Computed values

optB88-vdW//r2SCAN+rVV10 run on clean copper (100) surface, reaction [C4H9S]* + HfCl4 → Cl* + [C4H9S]HfCl3 at a full inhibitor layer of butanethiol (bound by BuSH → C4H9S* + ½ H2; 5.9 per nm²), 1.01 nm² periodic slab model (remark: not checked against measurements) finished: reaction energy from the separated reactants to the separated products = 0.78 eV
optB88-vdW//r2SCAN+rVV10 run on W(110), with half a layer of O in threefold hollows (2×1), Mo(CO)6 adsorbed, 1.13 nm² cell (remark: not checked against measurements; a bond of the adsorbed molecule is much longer than in the gas) finished: molecular E_ads, negative for exothermic adsorption = -0.75 eV
transition-state theory on HSE06-D3(BJ)//r2SCAN+rVV10 run on a-Al2O3 (7.2 OH/nm²), reaction MoCl5 → MoCl4* + Cl* at a full inhibitor layer of octylphosphonic acid (bound by OctPO3H2 → OctPO3H2*; 4.5 per nm²), less one molecule per cell,, 1.11 nm² surface unit cell, gas-phase pressure of 10 Pa (remark: not checked against measurements; a product has no bond to the surface, and might desorb; a surface atom is drawn up, over an unknown barrier; an unconfirmed saddle; one patch of a glass that a learned potential made; the reference layer relaxed to a lower form; the slab has a lower form; with estimated vibrations) finished: lg(r_net / s⁻¹) per site, competing pathways excluded, T = 250 °C = -10.7, lg(r_net / s⁻¹) per site, competing pathways excluded, T = 400 °C = -8.9, lg(r_net / s⁻¹) per site, competing pathways excluded, T = 550 °C = -7.7
r2SCAN+rVV10 run on a-SiO2 (4.1 OH/nm²), reaction O-H* + CoCp(CO)2 → O-Co(CO)2* + CpH (CoCp(CO)2 = dicarbonyl(cyclopentadienyl)cobalt) at a full inhibitor layer of bis(dimethylamino)dimethylsilane (bound by SiMe2(NMe2)2 + H* → SiC4H12N* + C2H7N; 2.1 per nm²), 1.45 nm² periodic slab model (remark: not checked against measurements; one patch of a glass that a learned potential made; the slab has a lower form) finished: apparent activation energy relative to the separated reactants = 1.62 eV, activation energy from the adsorbed state = 2.28 eV, ΔE‡ shift of the TS level by the inhibitor (inhibited − uninhibited, best site on each) = 0.51 eV, E(adsorbed products) − E(separated reactants) = 0.76 eV, reaction energy from the separated reactants to the separated products = 1.93 eV
transition-state theory on r2SCAN+rVV10 run on bare TiN(100), reaction EtI → C2H4I* + H* (by C-H scission, with the H going to the surface's N; EtI = iodoethane), 1.16 nm² cell, gas at 10 Pa (remark: this method missed its lab check on sticking probabilities; a lower path may exist; the product can fall back, so it assumes a further step that takes 1 s; with estimated vibrations) finished: lg(r_net / s⁻¹) per site, competing pathways excluded, T = 150 °C = -14.2, lg(r_net / s⁻¹) per site, competing pathways excluded, T = 250 °C = -13.9, lg(r_net / s⁻¹) per site, competing pathways excluded, T = 350 °C = -13.7, lg(r_net / s⁻¹) per site, competing pathways excluded, T = 450 °C = -13.5
transition-state theory on rev-vdW-DF2//r2SCAN+rVV10 run on bare Mo(110), MoF6 adsorbed on a full inhibitor layer of trimethoxy(propyl)silane (bound by Si(nPr)(OMe)3 → SiC5H13O2* + CH2O* + ½ H2; 2.0 per nm²), less one molecule per cell,, 1.54 nm² cell (remark: not checked against measurements; the reference layer relaxed to a lower form; with estimated vibrations) finished: Arrhenius desorption activation energy of the intact molecule at 400 °C = 4.17 eV, log10(k_des/s⁻¹) for molecular desorption at 250 °C = -24.0, log10(k_des/s⁻¹) for molecular desorption at 400 °C = -15.0, log10(k_des/s⁻¹) for molecular desorption at 550 °C = -9.3
transition-state theory on optB88-vdW//r2SCAN+rVV10 run on a-HfO2 (6.7 OH/nm²), reaction O-[C3H9Si]* + InCp → O-In* + [C3H9Si]C5H5 (InCp = (cyclopentadienyl)indium) at a full inhibitor layer of (dimethylamino)trimethylsilane (bound by SiMe3(NMe2) + H* → SiC3H9* + C2H7N; 2.5 per nm²), 1.19 nm² surface unit cell, gas-phase pressure of 10 Pa (remark: not checked against measurements; a higher saddle may lie on the way; from a constrained structure, not a true saddle; one patch of a glass that a learned potential made; with estimated vibrations) finished: log10 of the rate constant from the adsorbed state in s⁻¹ at 250 °C = -13.6
r2SCAN+rVV10 run on amorphous Ta2O5 with 4.7 OH per nm², reaction Ru(PhEt)(Et-chd) → RuC8H12* + C8H10* (and then C8H10 leaves to the gas; Ru(PhEt)(Et-chd) = (1-ethyl-1,4-cyclohexadiene)(ethylbenzene)ruthenium), 1.27 nm² cell (remark: crowded by its periodic images; one patch of a glass that a learned potential made; the saddle may be that of another motion; the slab has a lower form) finished: d_TS(Ru–C) of the bond cleaved in the reaction = 3.17 angstrom, lower bound on the magnitude of the imaginary vibrational frequency at the transition state = 53 cm⁻¹, zero-point vibrational energy (ZPVE) correction to the transition-state energy vs separated reactants = 0.00 eV